Computed values

| Formula | Symmetry | Method | Result |
|---|---|---|---|
| Ag$_5$TeSe$_4$ | #2 | r2SCAN | selenium 4p occupation number per atom 4.7; DOS-weighted average of E − E$_F$ over occupied Se 4p states -3.09 eV |
| La$_2$CdIrO$_6$ | #14 | r2SCAN | lanthanum 5d occupation number per atom 1.2; occupied La 5d band centre relative to the VBM -4.15 eV; lanthanum 4f occupation number per atom 0.2; occupied La 4f band centre relative to the VBM -3.01 eV; cadmium 4d occupation number per atom 9.9; occupied Cd 4d band centre relative to the VBM -8.14 eV |
| ThZn4 | I4/mmm | r2SCAN | thorium 6d occupation number per atom 3.8; DOS-weighted average of E − E$_F$ over occupied Th 6d states -1.90 eV; thorium 5f occupation number per atom 0.5; DOS-weighted average of E − E$_F$ over occupied Th 5f states -1.36 eV; zinc 3d occupation number per atom 9.9; DOS-weighted average of E − E$_F$ over occupied Zn 3d states -7.27 eV |
| BaLa$_2$CuO$_5$ | #108 | r2SCAN+U | barium 5p occupation number per atom 5.9; occupied Ba 5p band centre relative to the VBM -11.46 eV; lanthanum 5d occupation number per atom 1.2; occupied La 5d band centre relative to the VBM -2.53 eV; lanthanum 4f occupation number per atom 0.2; occupied La 4f band centre relative to the VBM -1.64 eV |
| ScZnGa2 | Cmcm | r2SCAN | gallium 4p occupation number per atom 2.7; DOS-weighted average of E − E$_F$ over occupied Ga 4p states -3.52 eV |
| Ba$_2$Sr$_8$Mg | #123 | r2SCAN | barium 5p occupation number per atom 6.0; DOS-weighted average of E − E$_F$ over occupied Ba 5p states -14.65 eV |
| CaScAsO | #51 | r2SCAN | scandium 3d occupation number per atom 1.5; occupied Sc 3d band centre relative to the VBM -3.40 eV; arsenic 4s occupation number per atom 1.7; occupied As 4s band centre relative to the VBM -10.29 eV; arsenic 4p occupation number per atom 4.5; occupied As 4p band centre relative to the VBM -2.10 eV |
| Y$_4$Fe$_3$Ga$_{16}$ | #123 | r2SCAN | gallium 4p occupation number per atom 2.1; DOS-weighted average of E − E$_F$ over occupied Ga 4p states -3.49 eV |
| Zr$_2$Ni$_5$Ir | #55 | r2SCAN | zirconium 4d occupation number per atom 3.2; DOS-weighted average of E − E$_F$ over occupied Zr 4d states -3.10 eV; nickel 3d occupation number per atom 8.8; DOS-weighted average of E − E$_F$ over occupied Ni 3d states -1.84 eV; iridium 5d occupation number per atom 8.1; DOS-weighted average of E − E$_F$ over occupied Ir 5d states -3.10 eV |
| Ca$_4$IrGa$_3$ | #25 | r2SCAN | iridium 5d occupation number per atom 8.5; DOS-weighted average of E − E$_F$ over occupied Ir 5d states -2.16 eV; gallium 4s occupation number per atom 1.4; DOS-weighted average of E − E$_F$ over occupied Ga 4s states -6.18 eV; gallium 4p occupation number per atom 2.8; DOS-weighted average of E − E$_F$ over occupied Ga 4p states -1.87 eV |
| Ba$_2$Zn$_2$Bi$_3$ | #63 | r2SCAN+rVV10 | bismuth 6p occupation number per atom 4.3; DOS-weighted average of E − E$_F$ over occupied Bi 6p states -2.35 eV |
| lanthanum manganese carbide (La2MnC4) | Ibam | r2SCAN | lanthanum 5d occupation number per atom 1.9; DOS-weighted average of E − E$_F$ over occupied La 5d states -3.12 eV; lanthanum 4f occupation number per atom 0.2; DOS-weighted average of E − E$_F$ over occupied La 4f states -2.36 eV; manganese 3d occupation number per atom 5.6; DOS-weighted average of E − E$_F$ over occupied Mn 3d states -2.71 eV |
| GaAlF$_6$ | #148 | r2SCAN | fluorine 2p occupation number per atom 5.6; occupied F 2p band centre relative to the VBM -1.60 eV |
| Ta10Nb3 | P-1 | r2SCAN | tantalum 5d occupation number per atom 4.0; DOS-weighted average of E − E$_F$ over occupied Ta 5d states -1.71 eV; niobium 4d occupation number per atom 4.4; DOS-weighted average of E − E$_F$ over occupied Nb 4d states -1.66 eV |
| Ba3Ta2S8 | P2/m | r2SCAN+rVV10 | barium 5p occupation number per atom 6.0; occupied Ba 5p band centre relative to the VBM -12.50 eV; tantalum 5d occupation number per atom 3.6; sulfur 3p occupation number per atom 4.9; occupied S 3p band centre relative to the VBM -2.35 eV |
| SrMg$_2$Bi$_2$ | #139 | r2SCAN+rVV10 | bismuth 6s occupation number per atom 1.9; occupied Bi 6s band centre relative to the VBM -10.96 eV; bismuth 6p occupation number per atom 4.8; occupied Bi 6p band centre relative to the VBM -2.43 eV |
| C$_{21}$H$_{14}$F$_2$OS | #4 | r2SCAN+rVV10 | sulfur 3p occupation number per atom 3.9; occupied S 3p band centre relative to the VBM -2.70 eV; fluorine 2p occupation number per atom 5.2; occupied F 2p band centre relative to the VBM -6.51 eV |
| TiH$_2$I$_3$ | #194 | r2SCAN+U+rVV10 | titanium 3d occupation number per atom 2.6; occupied Ti 3d band centre relative to the VBM -1.90 eV; hydrogen 1s occupation number per atom 1.0; occupied H 1s band centre relative to the VBM -4.95 eV; iodine 5p occupation number per atom 5.3; occupied I 5p band centre relative to the VBM -2.07 eV |
| Y$_2$In$_9$Sn | #123 | r2SCAN | yttrium 4d occupation number per atom 2.3; DOS-weighted average of E − E$_F$ over occupied Y 4d states -2.23 eV; indium 5s occupation number per atom 1.2; DOS-weighted average of E − E$_F$ over occupied In 5s states -5.14 eV; indium 5p occupation number per atom 1.9; DOS-weighted average of E − E$_F$ over occupied In 5p states -3.33 eV |
| Na$_2$Cu$_2$CrTe$_4$ | #12 | r2SCAN | tellurium 5p occupation number per atom 4.8; DOS-weighted average of E − E$_F$ over occupied Te 5p states -2.68 eV |
| Ag$_6$ZnGa$_8$ | #148 | r2SCAN | silver 4d occupation number per atom 9.8; DOS-weighted average of E − E$_F$ over occupied Ag 4d states -5.25 eV; zinc 3d occupation number per atom 10; DOS-weighted average of E − E$_F$ over occupied Zn 3d states -7.66 eV; gallium 4s occupation number per atom 1.2; DOS-weighted average of E − E$_F$ over occupied Ga 4s states -6.38 eV |
| MoRh$_6$In | #123 | r2SCAN | molybdenum 4d occupation number per atom 5.0; DOS-weighted average of E − E$_F$ over occupied Mo 4d states -3.36 eV; rhodium 4d occupation number per atom 8.2; DOS-weighted average of E − E$_F$ over occupied Rh 4d states -2.78 eV; indium 5s occupation number per atom 1.1; DOS-weighted average of E − E$_F$ over occupied In 5s states -6.33 eV |
| AcMgIO$_6$ | #149 | r2SCAN | oxygen 2p occupation number per atom 5.0; occupied O 2p band centre relative to the VBM -1.90 eV |
| Fr$_3$AlGe$_2$O$_7$ | #15 | r2SCAN | aluminum 3p occupation number per atom 0.7; occupied Al 3p band centre relative to the VBM -3.61 eV; germanium 4s occupation number per atom 0.6; occupied Ge 4s band centre relative to the VBM -6.94 eV; germanium 4p occupation number per atom 1.0; occupied Ge 4p band centre relative to the VBM -3.80 eV |
| ScPdPtGa | F-43m | r2SCAN | gallium 4s occupation number per atom 1.2; DOS-weighted average of E − E$_F$ over occupied Ga 4s states -7.14 eV; gallium 4p occupation number per atom 2.4; DOS-weighted average of E − E$_F$ over occupied Ga 4p states -3.61 eV |
| Li$_2$Tl$_2$NpTe$_4$ | #12 | r2SCAN+rVV10 | thallium 6s occupation number per atom 1.9; occupied Tl 6s band centre relative to the VBM -4.43 eV; thallium 6p occupation number per atom 1.0; neptunium 6d occupation number per atom 2.4; neptunium 5f occupation number per atom 4.0; occupied Np 5f band centre relative to the VBM -0.83 eV |
| Pd$_2$P | #225 | r2SCAN | palladium 4d occupation number per atom 9.1; DOS-weighted average of E − E$_F$ over occupied Pd 4d states -3.78 eV; phosphorus 3p occupation number per atom 3.6; DOS-weighted average of E − E$_F$ over occupied P 3p states -5.28 eV |
| Ba6Ag2P | P21/c | r2SCAN | barium 5p occupation number per atom 6.0; DOS-weighted average of E − E$_F$ over occupied Ba 5p states -14.54 eV; silver 4d occupation number per atom 9.9; DOS-weighted average of E − E$_F$ over occupied Ag 4d states -4.78 eV; phosphorus 3p occupation number per atom 5.1; DOS-weighted average of E − E$_F$ over occupied P 3p states -2.10 eV |
| pyrochlore Hg$_2$Ni$_2$OF$_6$ | - | r2SCAN+U | mercury 5d occupation number per atom 9.9; occupied Hg 5d band centre relative to the VBM -4.65 eV; nickel 3d occupation number per atom 8.1; occupied Ni 3d band centre relative to the VBM -1.95 eV; oxygen 2p occupation number per atom 5.1; occupied O 2p band centre relative to the VBM -2.69 eV |
| AgMnPuO$_6$ | #163 | r2SCAN+U | silver 4d occupation number per atom 9.7; occupied Ag 4d band centre relative to the VBM -1.99 eV; manganese 3d occupation number per atom 4.8; occupied Mn 3d band centre relative to the VBM -4.82 eV; plutonium 6d occupation number per atom 1.5; occupied Pu 6d band centre relative to the VBM -4.98 eV |
| Na$_3$In$_3$GeI$_8$ | #166 | r2SCAN+rVV10 | indium 5s occupation number per atom 2.0; occupied In 5s band centre relative to the VBM -2.98 eV; indium 5p occupation number per atom 0.9; germanium 4s occupation number per atom 2.0; occupied Ge 4s band centre relative to the VBM -7.07 eV; germanium 4p occupation number per atom 1.8 |
| LaCeO$_2$Cl$_2$ | #99 | r2SCAN+U | lanthanum 5d occupation number per atom 1.2; occupied La 5d band centre relative to the VBM -4.57 eV; lanthanum 4f occupation number per atom 0.2; occupied La 4f band centre relative to the VBM -3.64 eV; cerium 5d occupation number per atom 1.2; occupied Ce 5d band centre relative to the VBM -4.54 eV |